DFT results

formula  space group  method  bulk modulus [GPa]
tetragonal intermetallic Ti3Ru3AlBi  I-4m2  r²SCAN  63
rhombohedral As2 Ba6 Cd2 S5  R-3m  r2SCAN+rVV10  48
hexagonal manganese iron germanide Mn5FeGe3  P6_3/mcm  r²SCAN  93
monoclinic gold thorium niobium oxide AuTh2Nb3O12  C2/c  r²SCAN  114
tetragonal intermetallic MgPt4Sn7  I-42m  GGA-PBEsol  105
rhombohedral As4 Mg11 Se5  R-3m  r²SCAN  61
monoclinic chromium selenide Cr5Se8  C2/m  r²SCAN  42
monoclinic radium zinc oxide RaZn3O4  P2/c  r2SCAN+rVV10  85
monoclinic Ag2 S3 Si1  C2/m  r2SCAN+rVV10  33
trigonal magnesium zirconium carbide Mg2Zr2C  P-3m1  r²SCAN  77
cubic C3 N1 V4  Pm-3m  r²SCAN  299
monoclinic Al1 Bi1 Ca2 Mn5 O16 Pb1  Pm  r2SCAN+U+rVV10  112
orthorhombic molybdenum oxide Mo2O3  Pbca  r2SCAN+U  204
tetragonal F1 Na1 O4 Sr4  I4/m  r²SCAN  77
orthorhombic intermetallic Sc2WAl3  Cmcm  r²SCAN  119
monoclinic rubidium tantalum antimonide RbTaSb2  C2/c  r²SCAN  16